Calculated properties

compound & method & remark & result \\
\hline
Cmc21 HfGeTe4(010) on R-3m Ge4As2Te7(0001) & r2SCAN+rVV10 with HSE06 band edges & - & valence offset (film less substrate) -0.17 eV; conduction offset (film less substrate) 0.33 eV \\
BN (0001) (P6$_3$/mmc)/Bi$_2$Te$_3$ (0001) (R-3m) heterointerface & r2SCAN+rVV10 with HSE06 band edges & - & valence offset (film less substrate) -1.68 eV; conduction offset (film less substrate) 3.74 eV \\
MgSiAs$_2$ (001) (I-42d)/InP (100) (F-43m) heterointerface, fit 2 & r2SCAN+rVV10 & not checked against measurements & valence offset (film less substrate) 0.05 eV \\
La$_2$Zr$_2$O$_7$ (110) (Fd-3m)/La$_3$TaO$_7$ (001) (Cmcm) heterointerface & r2SCAN+rVV10 with HSE06 band edges & - & valence offset (film less substrate) -0.67 eV; conduction offset (film less substrate) -0.05 eV \\
P-3m1 CaMg2N2(0001) on Pnma SnS(100) & r2SCAN+rVV10 with HSE06 band edges & this method missed its lab check & valence offset (film less substrate) -0.23 eV \\
BaS$_3$ (100) (P-42$_1$m)/BiSe$_2$ (10-1) (C2/m) heterointerface & r2SCAN+rVV10 with HSE06 band edges & - & valence offset (film less substrate) -1.19 eV; conduction offset (film less substrate) 0.56 eV \\
R-3 ZnGeO3(0001) on R-3m Bi2Te3(0001) & r2SCAN+rVV10 with HSE06 band edges & - & valence offset (film less substrate) -2.02 eV; conduction offset (film less substrate) 2.34 eV \\
PtAs$_2$ (100) (Pa-3)/GaSb (100) (F-43m) heterointerface & r2SCAN+rVV10 with HSE06 band edges & - & valence offset (film less substrate) -0.12 eV \\
SiO$_2$ (100) (P4$_1$2$_1$2)/CdSe (110) (F-43m) heterointerface & r2SCAN+rVV10 with HSE06 band edges & - & valence offset (film less substrate) -3.42 eV; conduction offset (film less substrate) 2.74 eV \\
MgRh$_2$O$_4$ (100) (Fd-3m)/BiOF (001) (P4/nmm) heterointerface & r2SCAN+rVV10 with HSE06 band edges & this method missed its lab check & valence offset (film less substrate) 2.10 eV; conduction offset (film less substrate) 1.13 eV \\
I-42d ZnSnAs2(101) on I-42d AgGaSe2(101) & r2SCAN+rVV10 & this method missed its lab check & valence offset (film less substrate) 0.38 eV; conduction offset (film less substrate) -0.16 eV \\
P21/m Bi2In4S9(001) on R-3m Bi2Te3(0001) & r2SCAN+rVV10 with HSE06 band edges & - & valence offset (film less substrate) -0.83 eV; conduction offset (film less substrate) 1.26 eV \\